Calculated properties

Formula, Case, Functional, Remark, Transition-state energy (relative to the separated reactants) [eV], Activation barrier (from the adsorbed state) [eV]
amorphous HfO₂ surface with an OH density of 6.7 nm⁻², "reaction Hf(NMe2)4 → HfC8H24N4(H)* (in which the surface's O-H bond parts, with what it took from the surface in brackets; Hf(NMe2)4 = tetrakis(dimethylamido)hafnium) at a full inhibitor layer of HCOOH (bound by HCOOH + OH* → CHO2* + H2O; 6.7 per nm²), less one molecule per cell,, 1.19 nm² cell", r2SCAN+rVV10, not checked against measurements; an unconfirmed saddle; one patch of a glass that a learned potential made, -0.29, 0.99